InGa3C3 [P-6m2, no. 187], (11-20) facet, 5.2 Å film
functional: PET-OMat-S (machine-learned potential)
specific surface energy: 1.33 J/m^2

CuPt-ordered In0.5Ga0.5Sb [R3m, no. 160], (11-20) facet, 6.6 Å film
functional: MACE-MPA-0 (machine-learned potential)
specific surface energy: 0.39 J/m^2